## α-quartz SiO2(0001) with 9.7 F per nm², etch step (*O)SiF3 + FNO(g) → *ONO + SiF4(g) (FNO breaking the last Si-O back bond; once the site has reacted with 1 HF), 1.44 nm² cell
r2SCAN+rVV10 results
final-state length of the newly formed O–N bond: 1.63 Å